Calculated properties

- S (sulphur) (C2/m, monoclinic): r²SCAN+D3(BJ) (remark: doubtful) mean distance to the closest neighbouring atom 2.034 Å, c 3.863 Å, d_avg (S site to first-shell neighbours) 2.034 Å